Au2Cu3 (Immm, no. 71) by DFT (r2SCAN) => interband ε2 (3 eV) 6.5, interband ε2 (5 eV) 4.8
Ag2La2GeSi (P3m1, no. 156) by DFT (r2SCAN) => interband ε2 (3 eV) 12, interband ε2 (5 eV) 7.9